First-principles data

When a (100) slab of Hf8Sn intermetallic (I4/mmm) (18.9-Å-thick slab) is calculated with DFT-r2SCAN, the workfunction is 3.53 eV.